First-principles data

Formula & Symmetry & Case & Theory & Remark & Result & measured \\
\hline
MoBC & #187 & - & PET-OMat-S (machine-learned potential) & - & enthalpy of formation 0.36 eV/atom & - \\
Co2PI & #187 & 10 GPa & PBE & - & near-Fermi-level density of states (DOS, window half-width ≈ 0.2 eV) 0.706 states/eV per atom; average vF 3.231 10⁵ m/s & - \\
AgInSTe & #160 & - & LDA & - & near-Fermi-level density of states (DOS, window half-width ≈ 0.2 eV) 0.403 states/eV per atom; average vF 5.287 10⁵ m/s & - \\
Cs4HgP2 & #166 & - & PET-OMAD-S (machine-learned potential) & - & elastic modulus C44 4.49 GPa; Poisson's ratio from the Hill-averaged bulk and shear moduli 0.315; longitudinal sound speed in the polycrystalline material 2.293 km s⁻¹; transverse sound velocity vt of the polycrystalline aggregate 1.191 km s⁻¹; elastic-constant Debye temperature TD 113.3 K & - \\
Ni & #225 & - & PW91 & doubtful & total magnetic moment per atom 0.00 μ_B/atom & saturation moment per atom = 0.6 μB (bulk) \\
SrCr3O6 & C2/m & - & PBE+U & - & largest single-site spin moment (m_max) 2.900 μ_B & - \\
Cu2InGaO4 & P-3m1 & - & PBEsol & - & elastic modulus C33 414.2 GPa; elastic modulus C44 22.61 GPa; Poisson's ratio from the Hill-averaged bulk and shear moduli 0.364; longitudinal sound speed in the polycrystalline material 5.674 km s⁻¹; transverse sound velocity vt of the polycrystalline aggregate 2.624 km s⁻¹; elastic-constant Debye temperature TD 381.2 K & - \\
W2Te3S & - & atomically thin sheet & PBEsol & doubtful & electron affinity 3.43 eV & - \\